compound  space group  case  functional  remark  result
the aqueous cleavage of the Si-N bond of Si(NHSiH3)(NH2)2-NHSiH3 (a cluster model of silicon nitride) by water (helped by H3PO4)  -  3 further explicit waters, etchant at 1 mol/L, associative path  r2SCAN-D4/SMD//B3LYP-D4  this method missed its lab check; the change with temperature is unreliable; probably overstates the barrier, as another protonated group would leave first; ωB97M-V's Si-N barriers are far below those from measured etch rates  log10 of the reaction rate per bond in 1/s from the Eyring equation at 80 °C with 1 M etchant 7.6; log10 of the reaction rate per bond in 1/s from the Eyring equation at 160 °C with 1 M etchant 7.8
pristine MgO(100)  -  Hf atom (bonded to 4 N, and to O of the surface) of intact adsorbed Hf(NMe2)4, coverage 0.71 per nm²  HSE06 ΔSCF on r2SCAN+rVV10 geometries  its lab check passed, but had no case like this; its calibration, in a metal, may not carry over; less sure for a transition metal in a compound  E_B(Hf 4f7/2) (adsorbate-free surface E_vac = 0, calibrated to one experimental line) 20.05 eV
methylated amorphous SiO2 as a model for SiOCH, with 2.8 Si–CH3 nm⁻² and 1.4 OH nm⁻²  -  full inhibitor layer of FC6H4NH2 (bound by FC6H4NH2 → C6H5NF* + H*, opening a bond of the surface), 1.45 nm² cell, 3.4 molecules per nm²  r2SCAN+rVV10  one patch of a glass that a learned potential made; the slab may have a lower form; this layer may not form  mean interatomic distance of the N-Si bonds to the surface 1.72 angstrom; mean Bader charge of the largest adsorbed fragment of a molecule -0.80 e; change in the cell's dipole moment from the uninhibited surface (positive if its positive end points outward) -0.82 e Å
Co(tmeda) adsorbed on Co/Si-terminated CoSi(100)  -  tmeda: tetramethylethylenediamine  optB88-vdW//rev-vdW-DF2  the same calculation in rev-vdW-DF2 missed its lab check  formation energy w.r.t. Co(s) + CH4(g) + NH3(g) + H2(g) 4.37 eV
gas-phase reaction InBr3(OMe2) → InBr3 + Me2O  -  -  PBE0-D3(BJ)  this method missed its lab check  BDE_298 84.1 kJ mol⁻¹; ΔS_rxn at 298 K and 1 bar 148 J/(mol K)
N dangling bond (backed by two Si) with S in place of the N near the interface of Si3N4 on Si(001)  -  0.6 Å into the amorphous Si3N4 from interface 2  DFT (r2SCAN)  one site in one model; not checked against measurements  passivation reaction energy (negative if exothermic) exchanging atoms with orthorhombic S8 and N2 molecules (Fermi level at mid-gap of Si) 1.20 eV
zinc-blende BP  #216  tin dopant on a phosphorus site (Sn_P)  DFT (r2SCAN)  -  unpaired electron count at charge 0 1; unpaired electron count at charge -1 0.0; m_loc(Sn), q = 0, PAW-sphere projection 0.12 μ_B
CHF2CF2⁺ + F + 2e⁻ channel in electron ionization of gaseous C2HF5  -  parent molecule: pentafluoroethane  ωB97M-V//ωB97X-D3(BJ)  -  thermochemical onset at 0 K 14.19 eV
gas-phase DEA reaction VCl3(SH) + e⁻ → VCl2(SH)⁻ + Cl  -  -  r2SCAN-D4//ωB97X-D3(BJ)  not checked against measurements  thermochemical onset at 0 K 1.22 eV
Gd-substituted Al0.75Sc0.25N in the rocksalt structure (Gd cation-site fraction 2.08%)  -  stress-free, one quasi-random Al35Sc12GdN48 cell  DFT-LDA  the same calculation in r2SCAN+rVV10 missed its lab check  relative energy with respect to the wurtzite phase 79.7 meV per formula unit
diamond cubic Si  -  complex of nitrogen on a lattice site and aluminum on a lattice site (N_Si–Al_Si), charge 0, C3v symmetry, atom: the defect's Al, with 1 N and 3 Si as neighbours  DFT (r2SCAN)  -  largest wavenumber from the one-atom partial Hessian (rest of the lattice frozen) 326 cm-1; Einstein-oscillator wavenumber ν̃_E for one atom vibrating along its second-stiffest axis in an otherwise rigid lattice 324 cm-1; Einstein-oscillator wavenumber ν̃_E for one atom vibrating along its axis of smallest force constant in an otherwise rigid lattice 285 cm-1
reaction Co(iPr-amd)2(g) + 9 H2(g) → Co(s) + 4 HCN(g) + 12 CH4(g)  -  iPr-amd: N,N'-diisopropylacetamidinate  r2SCAN+rVV10//rev-vdW-DF2  this method missed its lab check, putting depositions too far uphill  ΔE_elec of reaction -2.23 eV; Gibbs free energy change at 200 °C for gaseous reactants and products each at 1 bar -6.98 eV; Gibbs free energy change at 300 °C for gaseous reactants and products each at 1 bar -8.06 eV; Gibbs free energy change at 400 °C for gaseous reactants and products each at 1 bar -9.09 eV
H_i near the a-HfO2/a-InGaZn4O7 interface  -  3.4 Å into the amorphous InGaZn4O7 from interface 1, bonded to 1 O at charge +1, bonded to 2 Zn at charge -1, Fermi level at the VBM of amorphous InGaZn4O7, against H2 molecules  HISS  one site in one model; not checked against measurements  formation energy of the defect with charge q = +1 -3.58 eV; formation energy of the defect with charge q = -1 4.46 eV
one Ta atom on a perfect, vacancy-free 1T-PtSe2 ML sheet (freestanding)  -  where it lands  r2SCAN+rVV10  this method missed its lab check  atom-to-midplane distance of the sheet 0.32 angstrom
second intermediate in the aqueous cleavage of the Si-As bond of Si(OH)3-AsH2 (a cluster model of arsenic-doped silicon) by water  -  3 further explicit waters, in pure water, associative path; at this point: with the bond broken and a new group on the center  ωB97M-V/SMD//B3LYP-D4  -  IAO charge on the central Si atom 1.96 e; IAO charge on the leaving As -0.64 e
m-Hf0.5Zr0.5O2 (space group P21/c) with substitutional La at 12.5% and Si at 6.25% of cation sites plus charge-compensating vacancies at 3.12% of O sites  -  stress-free, one quasi-random Hf13Zr13La4Si2O62 cell  DFT (PBEsol)  -  mean strain-clamped static permittivity, electronic plus ionic 20.4; minimum principal value of the static relative permittivity tensor at fixed strain 18.2; median principal value of the static relative permittivity tensor, constant strain 20.4; highest principal static relative permittivity at constant strain 22.5
romarchite (SnO)  -  barium dopant on a tin site (Ba_Sn)  DD-RSH-CAM  -  nearest-neighbour Ba–O distance, charge state 0 2.55 angstrom; displacement of Ba from the lattice site in charge state 0 0.30 angstrom
gaseous ZrMeF  -  name: fluoro(methyl)zirconium  ωB97X-D3(BJ)  a ground state's spin is unsure  E_ZPE 0.952 eV; minimum harmonic frequency ω_min 112 cm-1; highest harmonic frequency ω_max 3122 cm-1
cyclic surface species cyclo[CH2CH2CH2CH2CHCH] on the mixed nitrogen/titanium-terminated TiN(100) face  -  -  r2SCAN+rVV10//rev-vdW-DF2  the same calculation in rev-vdW-DF2 missed its lab check on binding energies  harmonic Gibbs free energy of adsorption at 10 Pa and 200 °C 0.42 eV; harmonic Gibbs free energy of adsorption at 10 Pa and 300 °C 0.67 eV; harmonic Gibbs free energy of adsorption at 10 Pa and 400 °C 0.91 eV
gas-phase reaction SiMe(OMe)3 → SiHMe(OMe)2 + HCHO  -  -  transition-state theory on ωB97M(2)//PBE0-D3(BJ)  not checked against measurements  log10 of the high-pressure-limit rate constant in s⁻¹ at 200 °C -21.7; log10 of the high-pressure-limit rate constant in s⁻¹ at 300 °C -15.7; log10 of the high-pressure-limit rate constant in s⁻¹ at 400 °C -11.4
gas-phase dissociative ionization e⁻ + InCl2(dmp) → InCl(dmp)⁺ + Cl + 2 e⁻  -  dmp: 3-dimethylaminopropyl  PBE0-D3(BJ)//ωB97X-D3(BJ)  not checked against measurements  thermochemical onset at 0 K 9.99 eV
pristine RuAl(110)  -  surface Ru atom (bonded to H, 6 Al and 4 Ru, and to C and Ru of the adsorbate; 0.1 Å above the adsorbate-free surface's top heavy atom) beside intact adsorbed Ru(EtCp)2, coverage 1.00 per nm²  r2SCAN+rVV10  partly dissociated, with a bond stretched by over 18%; at best metastable, as a reacted form is lower  d(Ru–Ru) to the adsorbate 2.89 angstrom
polar orthorhombic (Pca21) Hf0.5Zr0.5O2 with Sc on 6.25% of the cation sites, compensating vacancies on 1.56% of the O sites and uncompensated vacancies on 1.56% of the O sites  -  stress-free, one quasi-random Hf15Zr15Sc2O62 cell, single domain, axis 1 the long one and 3 along the polarization as counted from fluorite  DFT-LDA  not checked against measurements  C44 84 GPa; C55 88 GPa; C66 124 GPa
gas-phase reaction AlMe2(NHMe) → AlHMe2 + HN=CH2  -  -  transition-state theory on CCSD(T)//PBE0-D3(BJ)  not checked against measurements; the saddle lies below the separated products  log10 of the high-pressure-limit rate constant in s⁻¹ at 200 °C -6.3; log10 of the high-pressure-limit rate constant in s⁻¹ at 300 °C -3.0; log10 of the high-pressure-limit rate constant in s⁻¹ at 400 °C -0.6
a-InGaZnO (In:Ga:Zn = 2:3:1)  -  In atom (neighbours O at 2.09, 2.13, 2.14, 2.15 and 2.30 Å; nearest metal Ga at 3.18 Å; 4.09 Å from the defect) at an O vacancy (charge +1; the missing O was bonded to 1 In and 2 Ga; nearest metals Ga at 1.7 Å, In at 2.1 Å, Ga at 2.6 Å, Ga at 2.6 Å and Ga at 3.4 Å)  HSE06 on r2SCAN geometries  not checked against measurements; a learned potential made the glass; this method's Ga and In couplings were 30 to 70% too small in two measured radicals; the isotropic part lacks core polarization; this form is never the stable one in HSE06  a_iso(¹¹⁵In) 27.8 MHz; A_min(¹¹⁵In) (hyperfine principal value of smallest magnitude) 27.3 MHz; ¹¹⁵In hyperfine interaction along the principal axis of second-strongest coupling 27.4 MHz; ¹¹⁵In A-tensor principal value (largest by absolute value) 28.6 MHz
tetragonal (P42/nmc) HfO2 co-doped with Gd on 6.25% and Sc on 6.25% of the cation sites, with compensating vacancies on 3.12% of the O sites  -  stress-free, one quasi-random Hf28Gd2Sc2O62 cell  DFT (r2SCAN)  not checked against measurements; the tetragonal cell is distorted, and is tetragonal only on average  shortest pseudocubic lattice parameter 5.107 angstrom; b_pc (a_pc ≤ b_pc ≤ c_pc) 5.111 angstrom; longest pseudocubic lattice constant 5.145 angstrom
GaInZnO4  #160  gold dopant on an indium site (Au_In), ordered model, charge +2, no free-carrier scattering, 1e20 defects/cm³  HSE06 (partly with r2SCAN force constants) + T-matrix and Boltzmann transport  the same calculation in r2SCAN missed its lab check on dopants that give free carriers; the defect's scattering is probably a little low; the change in the bonds probably reaches beyond the atoms calculated; the real, disordered material conducts heat much less well  average phonon-defect relaxation rate 1/τ at 0.5 THz, force-constant change only 0.022 ns⁻¹; average phonon-defect relaxation rate 1/τ at 1 THz, force-constant change only 0.32 ns⁻¹; average phonon-defect relaxation rate 1/τ at 1.5 THz, force-constant change only 1.8 ns⁻¹; average phonon-defect relaxation rate 1/τ at 2 THz, force-constant change only 9.1 ns⁻¹; average phonon-defect relaxation rate 1/τ at 3 THz, force-constant change only 57 ns⁻¹; average phonon-defect relaxation rate 1/τ at 4 THz, force-constant change only 95 ns⁻¹
β-Ga2O3  #12  molybdenum dopant on a gallium site (Mo_Ga), on the 4i site with 4 O neighbours at a mean 1.85 Å, with the pure elements as reservoirs  rev-vdW-DF2 with HSE06 band edges  not checked against measurements  formation energy ΔE_f with the Fermi level at the center of the bandgap 0.45 eV; defect charge state q (E_F at midgap) 2 e
aqueous cleavage of the Si-H bond of SiH(SiH3)2-H (a cluster model of silicon) by HO2⁻ (keeping its O-O bond)  -  3 further explicit waters, etchant at 1 mol/L, associative path  ωB97M-V/SMD//B3LYP-D4  this method missed its lab check  ΔE_elec of the reactant complex vs. separated reactants -29.4 kJ mol⁻¹; electronic energy of the Si–O bond-forming first transition state with respect to the separated reactants -28.6 kJ mol⁻¹; E_elec rel. to isolated reactants (INT, adduct) -35.0 kJ mol⁻¹; electronic energy change from the separated reactants to the second transition state, in which the Si–H bond is cleaved and H is transferred 28.7 kJ mol⁻¹; ΔE_elec of the product complex vs. separated reactants -55.7 kJ mol⁻¹
amorphous ternary oxide containing gallium and zinc in a mole ratio of 1 to 1  -  Zn atom (neighbours O at 1.92, 1.96, 2.00 and 2.16 Å; nearest metal Ga at 2.84 Å), defect-free, quenched sample 1  HSE06 ΔSCF on r2SCAN geometries  not checked against measurements; a learned potential made the glass  zinc 2p core-level binding energy minus its mean value in the film without defects 0.33 eV
a-Si3N4 with 4.3 NH2/nm² and 4.3 NH/nm²  -  reaction N-H* + HfCp2Me2 → N-Hf(C5H5)2Me* + CH4 (HfCp2Me2 = bis(cyclopentadienyl)dimethylhafnium) at a full inhibitor layer of acetic acid (bound by AcOH + NH2* → C2H3O2* + NH3; 4.3 per nm²), 1.16 nm² cell, gas at 10 Pa  transition-state theory on optB88-vdW//r2SCAN+rVV10  not checked against measurements; from a constrained structure, not a true saddle; its edge-sharing tetrahedra may be unusually reactive; one patch of a glass that a learned potential made; the slab has a lower form; with estimated vibrations  log10(net TOF / s⁻¹) at 150 °C, without competing reactions -13.6; log10(net TOF / s⁻¹) at 250 °C, without competing reactions -11.6; log10(net TOF / s⁻¹) at 350 °C, without competing reactions -10.2
alpha-Al2O3  -  iridium interstitial (Ir_i), net spin 0 μB at charge +3 and 1 μB at charge +2, in a metastable form at charge +2  DD-r2SCAN + one-dimensional multiphonon theory with HSE06 coupling  the same atoms are lower as another defect; from an extrapolated curve; other routes probably dominate; such values missed their lab check badly, and real capture can be far faster  direct multiphonon-emission cross section for conduction-band electron capture at 300 K, q = +3 5.6e-20 cm²